We ran DD-r2SCAN on W on Hf's site next to a vacancy of O in monoclinic HfO2 (P21/c) (on the O site with 4 Hf neighbours at a mean 2.20 Å, net spin 2 μB at charge 0 and 3 μB at charge -1, in a metastable form at charge -1) (remark: the host also self-traps holes; such values missed their lab check) and found that its emission FWHM at 0 K for hole capture in charge state -1 is 0.46 eV. When a zirconium substitutional on silicon next to a gallium substitutional on silicon (Zr<sub>Si</sub>–Ga<sub>Si</sub>) in α-quartz SiO<sub>2</sub> (total spin moment of 2 μB in the +1 charge state and 1 μB in the 0 charge state, with a metastable structure in the +1 charge state) is calculated with DD-r2SCAN (remark: the same atoms are lower as another defect; such values missed their lab check), the emission bandwidth at 0 K for electron capture by a center of charge +1 is 0.65 eV. We ran HISS on a boron substitutional on carbon (B<sub>C</sub>) in 3C-SiC (spin-polarized, total moment 1 μB at charge state 0 and 0 μB at charge state -1) (remark: such values missed their lab check) and found that its emission bandwidth at 0 K for electron capture by a center of charge 0 is 0.50 eV. When interstitial O in wurtzite AlN (P63mc) (net spin 1 μB at charge -1 and 0 μB at charge -2, in a metastable form at charge -1) is calculated with HISS (remark: one charge is never the lowest (negative U); such values missed their lab check), the emission bandwidth at 0 K for electron capture by a center of charge -1 is 0.78 eV and the emission FWHM at 0 K for hole capture in charge state -2 is 0.44 eV. When an antimony substitutional on lanthanum (Sb<sub>La</sub>) in hexagonal La<sub>2</sub>O<sub>3</sub> (total spin moment of 0 μB in the +2 charge state and 1 μB in the +1 charge state, with a metastable structure in the +1 charge state) is calculated with HSE06 (remark: one charge is never the lowest (negative U); one vibration describes it poorly; the host also self-traps holes; such values missed their lab check), the emission FWHM at 0 K for hole capture in charge state +1 is 0.41 eV. When a substitutional cadmium dopant (Cd<sub>Si</sub>) in Si (spin-polarized, total moment 3 μB at charge state +1 and 2 μB at charge state 0) is calculated with r2SCAN (remark: the spin is unsure; one charge would lose its carrier to a band; such values missed their lab check), the emission bandwidth at 0 K for electron capture by a center of charge +1 is 0.09 eV. We ran HSE06 on Cu on B's site in BN (F-43m) (net spin 3 μB at charge +1 and 2 μB at charge 0) (remark: such values missed their lab check) and found that its emission bandwidth at 0 K for electron capture by a center of charge +1 is 0.44 eV. We ran HISS on a sulfur substitutional on oxygen (S<sub>O</sub>) in HfZrO<sub>4</sub> (Pc) (O position, neighbour shell 2 Hf + 2 Zr averaging 2.19 Å, spin moment 0 μB at q = +6, 1 μB at q = +5) (remark: it has rearranged away from the named sites; one charge is never the lowest (negative U); an unsure charge correction; a lower structure may be missing; the host also self-traps holes; such values missed their lab check) and found that its emission FWHM at 0 K for hole capture in charge state +5 is 0.63 eV. When platinum in an interstitial position (Pt<sub>i</sub>) in α-Al<sub>2</sub>O<sub>3</sub> (spin-polarized, total moment 0 μB at charge state +4 and 1 μB at charge state +3) is calculated with HSE06 (remark: the same atoms are lower as another defect; an unsure charge correction; such values missed their lab check), the emission bandwidth at 0 K for electron capture by a center of charge +4 is 0.88 eV. When Ca on Ga's site next to P on N's site in wurtzite GaN (P63mc) (net spin 1 μB at charge +2 and 0 μB at charge +1, in a metastable form at charge +1) is calculated with r2SCAN (remark: it has rearranged away from the named sites; one charge is never the lowest (negative U); such values missed their lab check), the emission bandwidth at 0 K for electron capture by a center of charge +2 is 0.38 eV. When a nitrogen substitutional on oxygen (N<sub>O</sub>) in cuprite Cu<sub>2</sub>O (spin-polarized, total moment 2 μB at charge state +1 and 1 μB at charge state 0) is calculated with HISS (remark: such values missed their lab check), the emission bandwidth at 0 K for electron capture by a center of charge +1 is 0.13 eV. We ran HSE06 on a niobium substitutional on zirconium (Nb<sub>Zr</sub>) in monoclinic ZrO<sub>2</sub> (spin-polarized, total moment 1 μB at charge state 0 and 2 μB at charge state -1) (remark: the host also self-traps holes; such values missed their lab check) and found that its emission FWHM at 0 K for hole capture in charge state -1 is 0.55 eV. We ran HSE06 on a rhodium substitutional on gallium (Rh<sub>Ga</sub>) in monoclinic Ga<sub>2</sub>O<sub>3</sub> (Ga site surrounded by 6 O atoms averaging 2.00 Å away, m<sub>tot</sub>(q = +2) = 2 μB, m<sub>tot</sub>(q = +1) = 1 μB) (remark: such values missed their lab check) and found that its emission bandwidth at 0 K for electron capture by a center of charge +2 is 0.48 eV. We ran HISS on a nickel substitutional on magnesium (Ni<sub>Mg</sub>) in MgO (spin-polarized, total moment 1 μB at charge state +1 and 2 μB at charge state 0) (remark: such values missed their lab check) and found that its emission bandwidth at 0 K for electron capture by a center of charge +1 is 0.85 eV. We ran HISS on an oxygen vacancy (V<sub>O</sub>) in ceria (CeO<sub>2</sub>) (spin-polarized, total moment 1 μB at charge state +1 and 2 μB at charge state 0) (remark: such values missed their lab check) and found that its emission FWHM at 0 K for hole capture in charge state 0 is 0.56 eV. We ran HSE06 on hydrogen in an interstitial position next to a copper substitutional on zinc (H<sub>i</sub>–Cu<sub>Zn</sub>) in ZnO (spin-polarized, total moment 1 μB at charge state +1 and 0 μB at charge state 0) (remark: such values missed their lab check) and found that its emission FWHM at 0 K for hole capture in charge state 0 is 0.43 eV.